Calculated properties

Q: What does PBEsol give for Ba₃SrNb₂O₉ (P6₃/mmc, no. 194) (uniaxial [11̄00] strain of +0.75%)?
A: The average Poisson strain is -0.217 %.

Q: What does PBE give for BiCuSeO (P4/nmm, no. 129) (uniaxial [100] strain of -0.8%) (remark: doubtful)?
A: The average Poisson strain is 0.230 %.